Computed values

- NbS2Se2W (C2/m): DFT (LDA) electronic DOS in a window of about ±0.4 eV centered on the Fermi energy 0.516 states/eV per atom
- C2N2TaTi3 (R-3m): HISS electronic DOS in a window of about ±0.4 eV centered on the Fermi energy 0.280 states/eV per atom
- WMo3P6As2 (Cm), Sn substituting for P (site 2 of 6), 1 in 18: SOGGA electronic DOS in a window of about ±0.4 eV centered on the Fermi energy 0.246 states/eV per atom
- ordered TiTa0.75Nb0.25C2 (P-1), neutral point defect Vac_Ti (site 2 of 2), 32-atom cell: DFT-PBEsol electronic DOS in a window of about ±0.4 eV centered on the Fermi energy 0.258 states/eV per atom
- Na (Im-3m), Bi substituting for Na, 1 in 32: DFT-HSE06 (remark: doubtful: the k-mesh, or the interpolation on it, may be too coarse) electronic DOS in a window of about ±0.4 eV centered on the Fermi energy 0.442 states/eV per atom
- 6R-S2Ta, point defect Pt_Ta (site 1 of 2), 1 in 8: r2SCAN+SOC electronic DOS in a window of about ±0.4 eV centered on the Fermi energy 0.493 states/eV per atom
- BInZr3 (Pm-3m): DFT-PBEsol electronic DOS in a window of about ±0.4 eV centered on the Fermi energy 0.588 states/eV per atom, VRH shear modulus G 82.37 GPa, E_Hill 201.6 GPa, elastic stiffness constant C11 266.4 GPa, elastic stiffness constant C12 49.27 GPa, elastic stiffness constant C44 68.40 GPa
- ordered Hf0.75Zr0.25WAg (I4mm): DFT-PBEsol electronic DOS in a window of about ±0.4 eV centered on the Fermi energy 0.489 states/eV per atom, VRH shear modulus G 71.09 GPa, E_Hill 187.9 GPa, frequency of the highest optical mode at Γ in the computed cell 212.8 cm-1, Voigt-Reuss-Hill Poisson ratio ν_VRH 0.322, longitudinal sound speed in the polycrystalline material 4.372 km s⁻¹